{"formula": "Sc4SnS2", "sg": "No. 63", "xc": "r2SCAN meta-GGA", "remark": "metallic, and in good metals electrons carry most of the heat", "B/G ratio": 1.97, "speed of sound (longitudinal) [km s⁻¹]": 5.97, "speed of sound (transverse waves) [km s⁻¹]": 3.29, "mean sound velocity v_m [km s⁻¹]": 3.67, "Debye temperature [K]": 399, "glass limit of κ_lat [W m⁻¹ K⁻¹]": 0.93}